Q: What does DFT-r2SCAN give for SrYMgFeO6 (space group Pc)?
A: The density ρ is 5.27 g/cm³, the signed distance to the hull of all other phases (positive above) is 8 meV per atom and the cohesive energy is 5.63 eV atom⁻¹.

As measured, FeSbO4 (rutile, P42/mnm) has a density of 6 g/cm³ (powder).
Task: estimate the r2SCAN+U result for FeSbO4 (space group P2_1/c).
Answer: density ρ 6.01 g/cm³ and signed distance to the hull of all other phases (positive above) -81 meV per atom